First-principles data

gaseous MoSF, name: fluorosulfidomolybdenum by B2GP-PLYP-D3(BJ)//ωB97X-D3(BJ) (remark: not checked against measurements; spin-contaminated) → vertical ionization potential 8.83 eV, AIE 8.45 eV
A-lanthanum sesquioxide, O-Zr pair (O$_{\mathrm{i}}$–Zr$_{\mathrm{La}}$), charge -1, C3 but nearly C3v symmetry by RPBE at r2SCAN's lattice → bond length r(O–Zr) in the defect centre 1.935 Å
gas-phase formation of Sc(SiHCl$_2$)Cl$_2$ and HCl from ScCl$_3$ and SiH$_2$Cl$_2$ by silylation by ωB97X-D3(BJ) → reaction entropy change ΔS at 298 K and a pressure of 1 bar -3.6 J/(mol K), zero-point energy correction to the reaction enthalpy -6.9 kJ mol⁻¹
amorphous In-Ga-Zn oxide (In:Ga:Zn = 4:2:3), Zn atom (bonded to 4 O; 3.69 Å from the defect) at an O vacancy holding one H (charge +1; as H on metal; the missing O was bonded to 1 In, 1 Ga and 2 Zn; nearest metals Zn at 1.8 Å, Zn at 2.1 Å, In at 2.5 Å, Ga at 2.9 Å and Zn at 3.4 Å) by HSE06 on r2SCAN geometries (remark: such values missed their lab check; a learned potential made the glass) → electric quadrupole interaction constant C_Q(⁶⁷Zn) 25.5 MHz
gas-phase dissociation Si(NH2)(OMe)2⁻ → Si(NH2)(OMe)⁻ + OCH3 by ωB97M-V//ωB97X-D3(BJ) (remark: not checked against measurements) → fragmentation energy at 0 K 4.51 eV
gaseous BCl2(OH2), name: aquadichloroboron by binary-encounter-Bethe (BEB) theory on Hartree-Fock orbitals with an ωB97M-V threshold (remark: not checked against measurements) → ionization rate constant K$_{iz}$ for Maxwellian electrons at T$_e$ = 2 eV 5.3e-16 m³/s, ionization rate constant K$_{iz}$ for Maxwellian electrons at T$_e$ = 3 eV 3.1e-15 m³/s, ionization rate constant K$_{iz}$ for Maxwellian electrons at T$_e$ = 5 eV 1.7e-14 m³/s, ionization rate constant K$_{iz}$ for Maxwellian electrons at T$_e$ = 10 eV 7.8e-14 m³/s
N-adatom 2×2 surface of GaN(0001), covered with H, reaction H* + H* → H2(g) (recombinative desorption) at an adatom and the nearest rest atom (N-H and Ga-H), periodic surface cell, 1.05 nm² by RPBE//r2SCAN+rVV10 (remark: r2SCAN+rVV10 missed its lab check on barriers) → barrier height 2.88 eV, reverse activation barrier measured from the adsorbed final state 0.31 eV
InGaZnO4 (P2/m), W on In's site next to a vacancy of In, Ga and Zn ordered in rows, charge +1, spin 1/2, on the In site with 6 O at a mean 2.19 Å and the In site with 6 O at a mean 2.19 Å, about C1 symmetry, nucleus: W with 6 O at 1.80 to 2.17 Å, part of the defect, 5.23 Å from the atom with the most spin by PBEsol on HSE06 geometries → spin density integrated over the atom's Voronoi cell 0.000 electrons
CoAl thermal ALD (Co(acac)2 → Al(CH$_3$)$_3$) on Al/Co-terminated CoAl(110), doses: 10 Pa for 2 s then 100 Pa for 10 s, with 5 s purges, acac: acetylacetonate by a mean-field microkinetic model on RPBE//rev-vdW-DF2 (worse than guessing on published processes) (remark: this model missed its lab check; the model has no sink for the precursor's carbon, so any that stays limits growth; no growth of CoAl, with solid C favoured; that may be false, as this functional puts deposition too far uphill) → net Al gain per ALD cycle at a substrate temperature of 100 °C 0.00 atoms/nm², net Co gain per ALD cycle at a substrate temperature of 100 °C 0.00 atoms/nm², net Al gain per ALD cycle at a substrate temperature of 200 °C 0.00 atoms/nm², net Co gain per ALD cycle at a substrate temperature of 200 °C 0.00 atoms/nm², net Al gain per ALD cycle at a substrate temperature of 300 °C 0.00 atoms/nm², net Co gain per ALD cycle at a substrate temperature of 300 °C 0.00 atoms/nm²
Cl transfer from adsorbed SiCl$_2$I$_2$ to the Si/Ti-terminated C54-TiSi$_2$(131) surface (unit cell with a < b < c) to give SiClI$_2$* and Cl* by r2SCAN+rVV10//rev-vdW-DF2 (remark: the same calculation in rev-vdW-DF2 missed its lab check; it probably has a faster way to split) → energy of the activated complex relative to the reactant in the gas phase -2.50 eV
aqueous cleavage of the Ge-Si bond of Ge(OSiH3)2(SiH3)-SiH3 (a cluster model of SiGe under its native oxide) by F⁻, 3 added explicit waters, c(etchant) = 1 mol/L, along the associative path by r2SCAN-D4/SMD//B3LYP-D4 (remark: this method missed its lab check; in ωB97M-V/SMD it lies below a neighboring minimum, so is no barrier from that side) → relative Gibbs energy of the third transition state (hydrogen transfer, 25 °C, separated reactants = 0) 109.5 kJ mol⁻¹
cadmium(II) telluride (F$\bar{4}$3m), perfect 0° (screw) dislocation, Burgers vector 1/2⟨110⟩, line along ⟨110⟩, core structure: shuffle set, in the middle of a six-membered ring, dipole array with cores 23 Å apart by DFT-r2SCAN (remark: not checked against measurements) → dislocation core energy per unit length (core radius r$_c$ = b) 0.193 eV/Å, dislocation energy per unit length, including core and elastic contributions 0.350 eV/Å, pre-logarithmic factor of the dislocation elastic energy 0.138 eV/Å, excess volume per unit length, ΔV/L -1.1 Å³/Å
MoS$_2$ (2H polytype, P63/mmc) containing 7.7×10²⁰ P atoms per cm³ on 2.08% of its S lattice sites, neutral dopants periodically arranged in the layered bulk, cell fixed to the undoped r2SCAN+rVV10 one, spin-orbit interaction omitted by TASK on r2SCAN+rVV10 geometries (remark: not checked against measurements) → Fermi level depth below the valence band maximum (undoped host, rigid-band approximation, same hole concentration) 0.400 eV, Fermi-level density of states N(E$_F$) for the same number of holes in rigid host bands 3.2e+21 per eV per cm³
gas-phase dissociation Ru(PhEt)(C4H6) → Ru(C4H6) + PhEt, PhEt: ethylbenzene, ligand: butadiene by B2GP-PLYP-D3(BJ)//ωB97X-D3(BJ) (remark: not checked against measurements) → bond strength (BDE, 0 K) 3.56 eV
adsorbed CH$_3$C on the (10$\bar{1}$1) surface of ruthenium, cell cross-section 0.93 nm^2 by RPBE//rev-vdW-DF2 (remark: a forced packing, past saturation) → E$_f$ per adsorbate at 11.9 nm⁻² (average, referenced to CH$_4$(g) and H$_2$(g)) 2.73 eV
aqueous cleavage of the Hf-O bond of Hf(OH)3-OZr(OH)3 (a cluster model of doped or mixed HfO2) by F⁻, 3 additional explicit H₂O, etchant at 1 mol L⁻¹, path starting with binding of the new group at the metal center by r2SCAN-D4/SMD//B3LYP-D4 (remark: this method missed its lab check; includes the metal's uptake of water; the metal may hold too few waters; forms with a further bridge, which can be much lower, were left out) → ΔG$_{RC}$ relative to isolated reactants (T = 25 °C) -35.1 kJ mol⁻¹, Gibbs energy of activation Δ‡G for TS1 measured from the isolated reactants (formation of the Hf-F bond, 25 °C) -19.9 kJ mol⁻¹, Gibbs energy change at 25 °C from the separated reactants to the first intermediate (bond uncleaved, metal bearing a new group other than water) -94.9 kJ mol⁻¹, Gibbs free energy of TS2 (2 H transfers) relative to the separated reactants at 25 °C -63.8 kJ mol⁻¹, Gibbs free energy of the second intermediate (bond intact, new non-water ligand on the metal) relative to the separated reactants at 25 °C -91.5 kJ mol⁻¹, free energy of the third transition state (Hf-O bond breaking) with respect to the isolated reactants at 25 °C -38.0 kJ mol⁻¹
B substituting for Si at the coincidence interface of C54 TiSi2(001) with Si-terminated 3C-SiC(111), one solute atom per 0.59 nm², matched at 3:7 surface cells, rotated by 10.7°, SiC strained by 1.6% and 1%, with a the shortest axis and c the longest by DFT-r2SCAN (remark: not checked against measurements; an idealized interface, with no sites tried inside the SiC; includes a transfer of charge that parted faces wouldn't have) → segregation energy at the SiC fracture surface relative to substitutional solute in bulk TiSi$_2$ (negative if favourable) -1.66 eV
CeO2 (Fm-3m), fluorite-type structure, in tension along [110], other stresses relaxed by RPBE (remark: past the first instability in r2SCAN) → tensile Cauchy stress σ at a strain of 15% 11.0 GPa, tensile Cauchy stress σ at a strain of 17.5% 11.6 GPa, tensile Cauchy stress σ at a strain of 20% 12.1 GPa, tensile Cauchy stress σ at a strain of 22.5% 12.3 GPa, tensile Cauchy stress σ at a strain of 25% 12.4 GPa, tensile Cauchy stress σ at a strain of 27.5% 12.3 GPa
the gas-phase dissociative electron attachment e⁻ + TiCpCl → TiCp + Cl⁻ by B2GP-PLYP-D3(BJ)//ωB97X-D3(BJ) (remark: not checked against measurements; a ground state's spin is unsure) → thermodynamic threshold (T = 0 K) 1.98 eV
gaseous GeH4 by PBE0-D3(BJ) → d(Ge-H), centre to ligand 1.525 Å, intrinsic atomic orbital partial charge on the central germanium 0.33 e, q(Ge) of the central atom from Bader analysis 1.37 e
gas-phase dissociative electron attachment e⁻ + Pd(hfac)2 → Pd(hfac) + hfac⁻, hfac: hexafluoroacetylacetonato by B2GP-PLYP-D3(BJ)//ωB97X-D3(BJ) (remark: not checked against measurements) → thermodynamic threshold (T = 0 K) -0.50 eV
porous methylated silica glass (SiCOH) containing two CH3 groups per three Si (modeled by Si$_{27}$C$_{18}$O$_{45}$H$_{54}$), reaction Si-CH3 + H2 → Si-H + CH4 of one molecule with one Si-CH3 bond, one bond selected for low E$_{TS}$, r = 1.84 Å, θ(Si–C–X) = 110°/111°/111°, nearest neighbors of attacked Si: 3 O and 1 C, of leaving C: 3 H and 1 Si by r2SCAN on r2SCAN+rVV10 geometries (remark: not checked against measurements; the glass is a bond-switching model) → encounter complex energy relative to the infinitely separated molecule and glass -0.01 eV
reaction GaCl$_2$(g) → GaCl(g) + Cl(g) by ωB97M-V//ωB97X-D3(BJ) (remark: not checked against measurements) → bond strength (BDE, 0 K) 1.97 eV
amorphous Si3N4 with 4.3 NH2 and 4.3 NH per nm², WF6 adsorbed on a full inhibitor layer of acetic acid (bound by AcOH + NH2* → C2H3O2* + NH3; 4.3 per nm²), 1.16 nm² cell by r2SCAN+rVV10 (remark: not checked against measurements; one patch of a glass that a learned potential made; the slab has a lower form) → molecular adsorption energy, E(surface + molecule) − E(surface) − E(molecule) -0.50 eV
initially clean wurtzite ZnO(10$\bar{1}$0) surface after adsorption of 3.0 HBr molecules per nm², 1.34 nm^2 surface supercell by r2SCAN+rVV10 → surface-modification-induced change in vacuum level relative to the electrostatic potential at the slab center 0.39 eV
NbI$_5$ + Zn(C$_2$H$_5$)$_2$ → Nb(C$_2$H$_5$)I$_4$ + Zn(C$_2$H$_5$)I (gas-phase ligand exchange) by PBE0-D3(BJ)//ωB97X-D3(BJ) (remark: not checked against measurements) → ΔH of reaction at 298 K -68.3 kJ mol⁻¹
antipolar orthorhombic (Pbca) Hf$_{0.5}$Zr$_{0.5}$O$_2$ doped with 6.25 cat.% Al, charge-compensated by oxygen vacancies on 1.56% of the O sites, epitaxially strained to the (001) plane of the polar phase at 0% biaxial strain, in its own lowest-energy orientation, single Hf$_{15}$Zr$_{15}$Al$_2$O$_{63}$ SQS by DFT (LDA) (remark: not checked against measurements) → shortest axis of the pseudocubic unit cell 4.959 Å, length of the middle pseudocubic axis 4.977 Å, longest pseudocubic lattice parameter 5.179 Å
clean (100) surface of MgO, reaction Mg* + 2 Hacac(g) → Mg vacancy holding 2 H + Mg(acac)2(g) at a top Mg atom (originally bonded to 5 O), 1.41 nm^2 surface supercell by ωB97M-V//r2SCAN+rVV10 (remark: r2SCAN+rVV10 missed its lab check on which materials etch) → overall energy of reaction per atom etched -0.14 eV
reaction NiCl* + H* → Ni* + HCl* on Ni-terminated δ-Ni2Si(100) (axes b < a < c) by RPBE//rev-vdW-DF2 (remark: this method puts whole depositions too far uphill) → ΔE$_r$ (each adsorbed species calculated separately) 1.01 eV
decomposition of chemisorbed or physisorbed AlBr$_2$I to surface-bound AlBrI and Br on Al/Sc-terminated Al$_3$Sc(111) by harmonic transition-state theory on optB88-vdW//rev-vdW-DF2 (remark: the same calculation in rev-vdW-DF2 missed its lab check on barriers) → base-10 logarithm of the forward reaction rate constant in s⁻¹ at 200 °C 10.4, base-10 logarithm of the forward reaction rate constant in s⁻¹ at 300 °C 10.8, base-10 logarithm of the forward reaction rate constant in s⁻¹ at 400 °C 11.0, common logarithm of the rate constant of the back reaction in s⁻¹ per site, at 300 °C and unit coverages 10.0, log10 of the reactive sticking coefficient at 300 °C 0.0
bare monoclinic HfO2(-111), surface Hf atom (bonded to 6 O, and to O of the adsorbate; 1.3 Å below the adsorbate-free surface's top heavy atom) beside intact adsorbed iPrOH, coverage 0.76 per nm² by HSE06 ΔSCF on r2SCAN+rVV10 geometries (remark: its lab check passed, but had no case like this; less sure for a transition metal in a compound) → Hf 4f7/2 core-level shift with respect to the substrate line 0.08 eV
bare W(110), reaction MoF6 → MoF5* + F* at a full inhibitor layer of acetic acid (bound by AcOH → C2H3O2* + ½ H2; 7.4 per nm²), 1.48 nm² cell, gas at 10 Pa by transition-state theory on r2SCAN+rVV10 (remark: not checked against measurements; a higher saddle may lie on the way; each molecule is taken to wait as the bound ion; the adsorbed precursor is ionized, so this holds only at about one per cell; the inhibitors move aside, over an unknown barrier; with estimated vibrations) → log10 of the first-order pre-exponential factor for reaction of the adsorbed species in s⁻¹ at 400 °C 12.0, log10 of the forward rate constant from the adsorbed state (s⁻¹) at 400 °C -15.2